Calculated properties

We ran PBEsol ΔSCF on r²SCAN geometries on substitutional S on the N site in AlN (charge +1, atom: N with 4 Al at 1.91 to 1.93 Å, 4.9 Å from the defect) (remark: such values missed their lab check) and found that its N 1s core-electron binding energy shift (ΔCEBE) relative to the pristine lattice is 0.59 eV. When the gas-phase dissociative electron attachment e⁻ + Zr(MeCp) → Zr⁻ + MeCp is calculated with B2GP-PLYP-D3(BJ)//ωB97X-D3(BJ) (remark: not checked against measurements; a ground state's spin is unsure; an electronic state is unsure; an atom's spin-orbit lowering may be too small), the thermochemical threshold E_th(0 K) is 3.71 eV. When the band of the Si-H stretch of SiH3 bonded to Si (one mode per cell) at the reacting site after the step SiH4(g) → SiH3* + H* (at the two atoms of one dimer (bare Si and bare Si)) on clean Si0.25Ge0.75(001)-2×1 (2.5 nm² cell) is calculated with DFT (PBEsol) (remark: not checked against measurements; the product may have lower forms; rough, from few k-points), the in-plane infrared intensity I_x + I_y per cell is 67 km/mol. When TMA adsorbed on Si(100)-(2×1) with one F on each dimer atom (coverage 0.85 per nm², intact) is calculated with ωB97M-V//r²SCAN+rVV10 (remark: not checked against measurements; counts from the monomer, though the vapour can be largely dimers; at best metastable, as a reacted form is lower in r2SCAN+rVV10), the binding energy to the surface (negative if bound) is -0.69 eV.